Computed values

| Compound | Symmetry | Functional | Remark | Energy of mixing from Ca3NBi and Sr3NBi in the Pm-3m structure [meV/atom] |
|---|---|---|---|---|
| Sr$_2$CaNBi | P4/mmm, #123 | PBEsol | doubtful: the cell and its end members may not have kept one structure | 13.32 |